## the aqueous oxidation of the Ge-Si bond of GeH(OH)2-SiH3 (a cluster model of SiGe) by H2O2 with HCl, 3 further explicit waters, etchant at 1 mol/L, its parts already together, multistep oxidation
ωB97M-V/C-PCM//B3LYP-D4 results
remark: this method missed its lab check; no saddle was found, so a constrained structure stands in for it
relative free energy of TS2 at 25 °C (Ge-Si cleavage, separated reactants taken as zero): 45.6 kJ/mol

## aqueous Si(SiH3)3–Cl + F⁻ reaction (Si–Cl scission, cluster model of Si after halogen etching), 4 further explicit waters, etchant at 1 mol/L, associative path
PBE0-D3(BJ)/SMD//B3LYP-D4 results
remark: this method missed its lab check; no saddle was found, so a constrained structure stands in for it
relative free energy of TS2 at 25 °C (Si-Cl cleavage, separated reactants taken as zero): -15.8 kJ/mol